## Ru atom inserted into amorphous Sc2O3, net charge -1, mean of per-cell minimum-energy sites
r2SCAN meta-GGA results
remark: a learned potential made the glass
Bader charge of Ru: -0.23 e
net spin moment: 1 μB

## α-cristobalite SiO2(101) surface with a coverage of 4.9 Cl/nm², etch step (*O)3SiCl + HF(g) + NH3(g) → (*O)2SiClF + *OH + NH3(g) (HF breaking the Si-O back bond, with NH3 as the proton's relay), computational cell spanning 1.63 nm² in the surface plane
transition-state theory on HSE06-D3(BJ)//r²SCAN+rVV10 results
remark: r2SCAN+rVV10 missed its lab check on barriers; the products lie above the transition state
log10 of the rate constant of crossing the barrier in s⁻¹ (from the adsorbed state, 25 °C): -1.1
log10 of the rate constant of crossing the barrier in s⁻¹ (from the adsorbed state, 250 °C): 4.1
log10 of the rate constant of crossing the barrier in s⁻¹ (from the adsorbed state, 600 °C): 6.8

## cyclo[CCCCHCH](a) → CCHCHCC(a) step on a Ti5Si3(0001) slab with mixed Si–Ti termination
RPBE//rev-vdW-DF2 results
remark: the program warned about an electronic state
activation barrier from the adsorbed reactant: 1.34 eV

## amorphous In-Zn oxide (In:Zn = 1:3), Zn atom (bonded to 4 O and 1 H; to 5 O without the defect; 1.80 Å from the defect) at an O vacancy holding one H (charge -1; as H on metal; the missing O was bonded to 1 In and 3 Zn; nearest metals Zn at 1.9 Å, Zn at 2.1 Å, Zn at 2.1 Å, In at 2.2 Å and Zn at 3.1 Å)
r2SCAN meta-GGA results
remark: such values missed their lab check; a learned potential made the glass; it may ionize in a larger cell; metals trap two of the electrons, and in HSE06 such forms are almost never as stable as charge +1
quadrupole coupling C_Q of ⁶⁷Zn: -12.1 MHz
field-gradient asymmetry η: 0.81

## amorphous GaZnO_x (Ga/Zn = 5/1), O atom (bonded to 2 Ga and 1 Zn at 1.83 to 2.03 Å), undefected host, quenched structure no. 3
HSE06 on r²SCAN geometries results
remark: such values missed their lab check; a learned potential made the glass
quadrupole coupling C_Q of ¹⁷O: 5.91 MHz

## reaction MoCp(CO)2(NO)* → Mo(cyclo[CCHCHCHCH])(CO)2(NO)* + H* on Mo(321) precovered with 10.8 NH per nm², 1.67 nm² of surface per periodic cell
optB88-vdW//rev-vdW-DF2 results
remark: the same calculation in rev-vdW-DF2 missed its lab check on clean surfaces' barriers; the barrier may be far too high, as the path may not begin at the reactant's lowest pose
energy of the transition state relative to the gas-phase reactant: -0.40 eV

## an extra Ni atom in amorphous AlN, Fermi level at mid-gap
DD-PBE0 on r²SCAN geometries results
remark: not checked against measurements; a learned potential made the glass
most stable charge state: 1 e

## alpha-alumina, iridium in an interstitial position (Ir_i), charge +2, spin 1/2, about Ci symmetry, nucleus: Al with 6 O at 1.78 to 2.15 Å, 2.29 Å from the atom with the most spin, mean of 2 alike
r²SCAN on HSE06 geometries results
quadrupole coupling eQVzz/h of ²⁷Al: -4.62 MHz
net spin on the atom (in its Voronoi cell): -0.003 electrons

## S substituting for Si at the (101) twin boundary in C54 TiSi2, 1.24 solute atoms per nm², with a the shortest axis and c the longest
LAK + Landauer transport results
remark: the same calculation in r2SCAN missed its lab check on pure metals' clean boundaries; the solute hardly binds there; the solute's site lies off the boundary plane; may not be converged
specific resistance added to the clean boundary's: 0.236 fΩ m²
specific resistance: 1.20 fΩ m²
mean electron reflection probability: 43.7 %
Landauer conductance per area: 0.3641 ×10¹⁵ S/m²

## H loss from adsorbed CH3OH to give CH3O* and H* on Ru(0001) after preadsorption of 1.9 C5H5 per nm², 1.59 nm² of surface per periodic cell
r²SCAN+rVV10//rev-vdW-DF2 results
remark: not checked against measurements
reaction energy (each species adsorbed separately): -0.77 eV

## wurtzite aluminum nitride (P63mc, hexagonal), cobalt incorporated on the aluminum sublattice (CoAl), charge -2, spin 1, about C1 symmetry, nucleus: Co with 4 N at 2.06 to 2.14 Å, part of the defect and with the most spin
DD-PBE0 on HSE06 geometries results
remark: not checked against measurements
quadrupole coupling eQVzz/h of ⁵⁹Co: 33.5 MHz

## hexagonal La2O3 (P-3m1), Mn on La's site, charge 0, spin 2, about C1 symmetry, nucleus: O with 3 La at 2.28 to 2.34 Å, 3.15 Å from the atom with the most spin
r²SCAN on HSE06 geometries results
remark: in a test radical the isotropic part was over 25% off the all-electron value
isotropic ¹⁷O hyperfine coupling a: -2.08 MHz
axial ¹⁷O hyperfine coupling b (A∥ = a + 2b): -0.86 MHz